Calculated properties

Task: estimate the rev-vdW-DF2 result for an ordered monolayer of the thiol C12H26S (R-SH → RS* + ½ H2, R = dodecyl) on (111) face of bare palladium (coverage 3.81 molecules nm⁻², 1 per surface cell) (remark: this kind of calculation missed its lab check; r2SCAN+rVV10's magnetism here may be an artefact; such tilts were far too large).
Answer: chain tilt angle from the surface normal 48 degrees

Task: estimate the rev-vdW-DF2 result for an ordered monolayer of the phosphonic acid C11H26NO3P (R-PO(OH)2 → RPO3H* + H*, R = 11-aminoundecyl, H* on a surface anion) on adsorbate-free α-Al₂O₃(0001) (coverage 2.56 molecules nm⁻², 1 per surface cell) (remark: this kind of calculation missed its lab check; such tilts were far too large; protons moved, so the layer isn't quite the equation's product; includes a rearrangement of the surface).
Answer: chain tilt angle from the surface normal 64 degrees

Q: What does rev-vdW-DF2 give for an ordered monolayer of the sulfonic acid C6H6O3S (R-SO3H → RSO3* + ½ H2, R = phenyl) on (111) face of bare platinum (coverage 3.75 molecules nm⁻², 1 per surface cell) (remark: this kind of calculation missed its lab check; such tilts were far too large; includes a rearrangement of the surface)?
A: The chain tilt angle from the surface normal is 5 degrees.

Q: What does rev-vdW-DF2 give for an ordered monolayer of the alkene C8H7F9 (Si-H* + R-CH=CH2 → Si-CH2CH2R*, R = 1H,1H,2H,2H-perfluorohexyl) on Si(111), with one H on each top Si atom (2.61 molecules per nm², 1 per cell) (remark: this kind of calculation missed its lab check; such tilts were far too large)?
A: The chain tilt angle from the surface normal is 52 degrees.

Q: What does rev-vdW-DF2 give for an ordered monolayer of the phosphonic acid C8H19O3P (R-PO(OH)2 → RPO3* + H2, R = octyl) on (111) face of bare iridium (coverage 5.24 molecules nm⁻², 1 per surface cell) (remark: this kind of calculation missed its lab check; such tilts were far too large)?
A: The chain tilt angle from the surface normal is 25 degrees.

Task: estimate the rev-vdW-DF2 result for an ordered monolayer of the alkene C13H26O (Ge-H* + R-CH=CH2 → Ge-CH2CH2R*, R = 11-hydroxyundecyl) on Ge(100)-(2×1):H with one H per dimer Ge (coverage 3.13 molecules nm⁻², 1 per surface cell) (remark: this kind of calculation missed its lab check; such tilts were far too large).
Answer: chain tilt angle from the surface normal 58 degrees

Task: estimate the rev-vdW-DF2 result for an ordered monolayer of the alkyne C8H6 (R-C≡CH → RCC* + ½ H2, R = phenyl) on (111) face of bare aluminum (coverage 3.63 molecules nm⁻², 1 per surface cell) (remark: this kind of calculation missed its lab check; such tilts were far too large).
Answer: chain tilt angle from the surface normal 38 degrees

Q: What does rev-vdW-DF2 give for an ordered monolayer of the carboxylic acid C5H10O2 (R-COOH → RCOO* + ½ H2, R = butyl) on bare β-Mo₂N(001) (coverage 5.54 molecules nm⁻², 1 per surface cell) (remark: this kind of calculation missed its lab check; r2SCAN+rVV10's magnetism here may be an artefact; such tilts were far too large)?
A: The chain tilt angle from the surface normal is 28 degrees.

Q: What does rev-vdW-DF2 give for an ordered monolayer of the sulfonic acid C10H5F17O3S (R-SO3H → RSO3* + H*, R = 1H,1H,2H,2H-perfluorodecyl, H* on a surface anion) on hexagonal La₂O₃, clean (0001) surface (coverage 2.49 molecules nm⁻², 1 per surface cell) (remark: this kind of calculation missed its lab check; such tilts were far too large; includes a rearrangement of the surface)?
A: The chain tilt angle from the surface normal is 51 degrees.

Q: What does rev-vdW-DF2 give for an ordered monolayer of the thiol C7H8S (R-SH → RS* + H*, R = benzyl, H* on a surface anion) on bare GaN(10-10) (3.04 molecules per nm², 1 per cell) (remark: this kind of calculation missed its lab check; such tilts were far too large)?
A: The chain tilt angle from the surface normal is 54 degrees.

Q: What does rev-vdW-DF2 give for an ordered monolayer of the alcohol C12H26O (R-OH → RO* + H*, R = dodecyl, H* on a surface anion) on bare monoclinic ZrO2(001) (3.73 molecules per nm², 1 per cell) (remark: this kind of calculation missed its lab check; such tilts were far too large)?
A: The chain tilt angle from the surface normal is 49 degrees.

Q: What does rev-vdW-DF2 give for an ordered monolayer of the alkyne C12H5F17 (R-C≡CH → RCC* + ½ H2, R = 1H,1H,2H,2H-perfluorodecyl) on (111) face of bare nickel (coverage 2.75 molecules nm⁻², 1 per surface cell) (remark: this kind of calculation missed its lab check; such tilts were far too large)?
A: The chain tilt angle from the surface normal is 42 degrees.

Task: estimate the rev-vdW-DF2 result for an ordered monolayer of the carboxylic acid C12H22O2 (R-COOH → RCOO* + ½ H2, R = undec-10-enyl) on (100) face of bare copper (coverage 3.94 molecules nm⁻², 1 per surface cell) (remark: this kind of calculation missed its lab check; such tilts were far too large).
Answer: chain tilt angle from the surface normal 49 degrees

Task: estimate the rev-vdW-DF2 result for an ordered monolayer of the thiol C6H5F9S (R-SH → RS* + ½ H2, R = 1H,1H,2H,2H-perfluorohexyl) on (0001) face of bare ruthenium (coverage 2.27 molecules nm⁻², 1 per surface cell) (remark: this kind of calculation missed its lab check; such tilts were far too large).
Answer: chain tilt angle from the surface normal 63 degrees

Q: What does rev-vdW-DF2 give for an ordered monolayer of the thiol C11H22S (R-SH → RS* + ½ H2, R = undec-10-enyl) on unfunctionalized NiAl(110) (coverage 4.33 molecules nm⁻², 1 per surface cell) (remark: this kind of calculation missed its lab check; such tilts were far too large)?
A: The chain tilt angle from the surface normal is 44 degrees.

Q: What does rev-vdW-DF2 give for an ordered monolayer of the thiol C6H6S (R-SH → RS* + H*, R = phenyl, H* on a surface anion) on unfunctionalized AlN(101̄0) (coverage 3.24 molecules nm⁻², 1 per surface cell) (remark: this kind of calculation missed its lab check; such tilts were far too large)?
A: The chain tilt angle from the surface normal is 51 degrees.